Computed values

Compound, Space group, Case, Functional, Remark, Result
MoVSe₃Te, P3m1, -, rVV10, -, density of states within about 0.2 eV of the Fermi level 0.299 states/eV per atom; spin polarisation near the Fermi level -63.75 %; shear modulus (Hill average) 25.31 GPa; Young's modulus (Hill average) 63.82 GPa; elastic constant C11 133.3 GPa; elastic constant C12 37.54 GPa
AuCaSi₂, P6₃/mmc, -, r2SCAN+rVV10, -, energy of formation -0.3 eV per atom
RuSi₂Al₆, P6̄2m, -, PBEsol, without LO-TO splitting, top optical phonon 359 cm⁻¹
Ba2AuP, R-3m, -, r2SCAN, -, mean electron mass 0.32 electron masses
TiBaF₆, Cmme, -, r2SCAN, without LO-TO splitting, top optical phonon 581 cm⁻¹
Al₄SbBi₃, P4̄3m, -, WC, doubtful: the gap is so narrow that the bands may be crossed or inverted, calculated smallest direct gap 0.041 eV
AlHfB₄, P6/mmm, "m/n superlattice, m = 1, n = 1", r2SCAN, -, "density of states within about 0.4 eV of the Fermi level 0.179 states/eV per atom; Drude plasma energy (mean over directions) 5.700 eV; Drude plasma energy (in the basal plane) 5.630 eV; Drude plasma energy (along c) 5.838 eV; resistivity times mean free path, ρλ (mean over directions) 12.38 10⁻¹⁶ Ω m²; resistivity times mean free path, ρλ (in the basal plane) 12.13 10⁻¹⁶ Ω m²"
HfPdNiGa, F-43m, -, PBEsol, without LO-TO splitting, top optical phonon 168 cm⁻¹